DFT results

| Crystal | Space group | Method | Result | measured |
|---|---|---|---|---|
| SrLi<sub>3</sub>P<sub>2</sub> | C2/m | r²SCAN | density 2.58 g/cc; formation energy with respect to competing phases 11 meV atom⁻¹; E<sub>coh</sub> 3.18 eV per atom | - |
| CrLa<sub>3</sub>Si<sub>6</sub>O<sub>18</sub> | P312 | r²SCAN | density 4.00 g/cc; formation energy with respect to competing phases 94 meV atom⁻¹; E<sub>coh</sub> 6.52 eV per atom | - |
| Ni<sub>7</sub>Ta<sub>3</sub> | P-1 | r²SCAN | density 12.72 g/cc; formation energy with respect to competing phases 21 meV atom⁻¹; E<sub>coh</sub> 5.95 eV per atom; D(E<sub>F</sub>) 0.63 per eV per atom | - |
| La3InN | Cmcm | r²SCAN | density 6.59 g/cc; formation energy with respect to competing phases 121 meV atom⁻¹; E<sub>coh</sub> 4.71 eV per atom; D(E<sub>F</sub>) 0.71 per eV per atom | La3InN (cubic, Pm-3m): density = 6.821 g/cm³ (calculated from X-ray lattice parameter) |